Computed values

r2SCAN+rVV10 predicts that the reaction O-B(OiPr)2* + H2O → O-B(OH)(OiPr)* + iPrOH (co-reactant's ligand exchange; following O-H* + B(OiPr)3 → O-B(OiPr)2* + iPrOH; the grafted B is bonded to one O of the surface) on α-cristobalite SiO2(101) with 4.9 single silanols per nm² (1.63 nm² cell) (remark: this method missed its lab check on barriers) has a reaction barrier with respect to the adsorbed initial state of 0.71 eV, a barrier height measured from the separated reactants of 0.04 eV, a backward activation energy from the adsorbed product complex of 0.45 eV and an overall Ea (max. rise from any state to a later state, incl. desorption) of 1.21 eV.